DFT results

hybrid DFT (HSE06) run on Nb7Sn (space group I4/mmm, tetragonal), (110) in-plane biaxial strain of +2.4% finished: calculated band gap = 0.00 eV
hybrid DFT (HSE06) run on La2Rh4CoBi3 (space group P-4m2) finished: calculated band gap = 0.00 eV
sX-LDA run on carbon dioxide (space group P42/mnm, tetragonal), at 4 GPa finished: calculated band gap = 8.08 eV
PBEsol+D3(BJ) run on Au2ZnSiSe4 (space group Pmn21) finished: calculated band gap = 0.86 eV
DFT-PBEsol run on CoGa2Hf6 (space group P-62m, hexagonal), at 12 GPa finished: calculated band gap = 0.00 eV
MS2 run on C3NTa6 (space group R3, rhombohedral) finished: calculated band gap = 0.00 eV
r2SCAN0 run on ordered Ga0.875Al0.125Te0.25Se0.75 (space group P3m1, trigonal), at 6 GPa finished: calculated band gap = 1.80 eV
TPSSh run on ordered Al0.5In0.5S (space group R3m, rhombohedral) finished: calculated band gap = 0.40 eV